Computed values

Formula; Symmetry; Method; Width of hyperbolic range [eV]; Mean interband ε2 from 800 to 2500 nm
orthorhombic Ca5Pd; Pmma; DFT (r2SCAN); 0.00; 29
orthorhombic CaAl; Pbcm; DFT (r2SCAN); 0.00; 38
ZrOs2; P63/mmc; DFT (r2SCAN); 0.00; 66
hexagonal V2RhC; P63/mmc; DFT (r2SCAN); 0.00; 58
Ag5Ga4Sn; C2/m; DFT (r2SCAN); 0.00; 87
orthorhombic Mg2In3Sn; Fmmm; DFT (r2SCAN); 0.00; 75
HoNi4As2; P42/mnm; DFT (r2SCAN); 0.00; 40
tetragonal Nb4Rh5Zn; P4/mmm; DFT (r2SCAN); 0.00; 30
hexagonal Y3Mg3PtCuZn; P-6; DFT (r2SCAN); 0.00; 38
monoclinic Ta2NbZn; P21/m; DFT (r2SCAN); 0.00; 55
IrPd2Zn5; I4/mmm; DFT (r2SCAN); 0.00; 42
tetragonal La2Pd4Zn3Ga; P-4m2; DFT (r2SCAN); 0.00; 42
orthorhombic Ta3W; Immm; DFT (r2SCAN); 0.00; 34
tetragonal palladium silicide (Pd2Si); P4/nmm; DFT (r2SCAN); 0.00; 32
tetragonal CaMg2Ni2; I4/mmm; DFT (r2SCAN); 0.00; 29
Ti3Pt2Ga; P4/mmm; DFT (r2SCAN); 0.00; 34
trigonal IrCu2; P-3m1; DFT (r2SCAN); 0.00; 34
orthorhombic Pt2TlSn; Pmmn; DFT (r2SCAN); 0.00; 22
orthorhombic Mg2TiRh2; Cmmm; DFT (r2SCAN); 0.00; 40
monoclinic Ba2CaLaSe4; P2/m; r2SCAN+rVV10; 0.00; 0.73
tetragonal MnFe3; I4/mmm; DFT (r2SCAN); 0.00; 50
monoclinic Pt2AuGe4; C2/m; DFT (r2SCAN); 0.00; 44
Cu5AuZn6; Cmmm; DFT (r2SCAN); 0.00; 12
monoclinic Ca8Pd2In; C2/m; DFT (r2SCAN); 0.00; 35
tetragonal BaGa2Al2; I4/mmm; DFT (r2SCAN); 0.00; 26
trigonal CoAuSb2; P-3m1; DFT (r2SCAN); 0.00; 31
monoclinic La2NiAuZn; P21/m; DFT (r2SCAN); 0.00; 42
tetragonal VMoRu2; P4/mmm; DFT (r2SCAN); 0.00; 60
tetragonal Y5RuAg4; P4/mmm; DFT (r2SCAN); 0.00; 27
hexagonal BaPd5; P6/mmm; DFT (r2SCAN); 0.00; 31
hexagonal Sc5Mg4; P63/mcm; DFT (r2SCAN); 0.00; 31
tetragonal CaLaIn2; I4/mmm; DFT (r2SCAN); 0.00; 33